Compound  Space group  Case  Theory  Result
tetragonal rutile VO$_2$  -  parallel spins  LDA (VWN)  maximum local spin moment 0.787 μB
C8H8N18O8  P-1  +1% biaxial strain in the (001) plane  PBE0  calculated band-gap energy 3.69 eV
K1 Nb1 O3  Pm$\bar{3}$m  -  MVS  electron band mass 0.42 m_e
Ni3 Pt4 Sn1  I4/mmm  AFM, alternating (100) planes  PBEsol  magnetic moment per atom 0.00 μB per atom